{"compound": "rhombohedral Be7C2N2", "space_group": "R3m", "method": "r²SCAN", "G [GPa]": 133, "modulus of elasticity in tension [GPa]": 328}
{"compound": "CrB-type molybdenum monoboride", "observed": "MoB (α, I41/amd): Young's modulus = 345 GPa (298 K)", "method": "r²SCAN", "G [GPa]": 207, "modulus of elasticity in tension [GPa]": 513}
{"compound": "trigonal Al2Ge2Mn", "space_group": "P-3m1", "method": "r²SCAN", "G [GPa]": 33, "modulus of elasticity in tension [GPa]": 86}
{"compound": "tetragonal Fe4Ge3Nb4Si4", "space_group": "I4/mmm", "method": "r²SCAN", "G [GPa]": 108, "modulus of elasticity in tension [GPa]": 270}